## rutile-type OsO2(001), 8.0 Å thick
LDA results
density of states within about 0.2 eV of the Fermi level: 0.462 states/eV per atom

## InGaNAs, (11-20)-oriented film, thickness: approx. 7 Å, indexing: ordered cell, substitution: Sb for outermost As
LDA results
electron affinity: 4.44 eV

## MoP, (10-10)-oriented film, about 8 Å thick, with arsenic in place of the outermost phosphorus
PBE results
work function: 4.63 eV

## Al2GeSiO7(010) in Cm, #8, 7.8 Å thick
rigid-ion Morse (force field) results
surface energy: 2.41 J/m²

## SnGeSTe(010) in Cm, #8, 8.4 Å thick
PBEsol results
calculated smallest direct gap: 1.002 eV

## Ti2CN in R-3m, #166
LDA results
density of states within about 0.4 eV of the Fermi level: 0.322 states/eV per atom

## InTe in P63/mmc, #194, lead substituting for indium, 1 out of 16
LDA results
remark: doubtful: the moment doesn't fit the electron count, so bands are partly filled on this k-mesh
net spin moment of the cell: 0.553 μB
largest spin moment on one atom: 0.144 μB

## ZrNb2TaSi8 in C222, #21
PBE results
density of states within about 0.4 eV of the Fermi level: 0.302 states/eV per atom